First-principles data

hexagonal LaRu₅ (space group P6/mmm) by r²SCAN -> formation energy per atom 0.2 eV/atom